DFT results

1. Al occupying Ti sites at the (011) twin plane in C54 TiSi2, solute density 0.88 per nm², axis labels chosen so that a < b < c: DFT-r2SCAN shortest Al-Si distance 2.70 Å, shortest Al-Ti distance 2.99 Å, Bader charge of the Al solute 1.64 e, expansion normal to the boundary, relative to the clean one 0.01 Å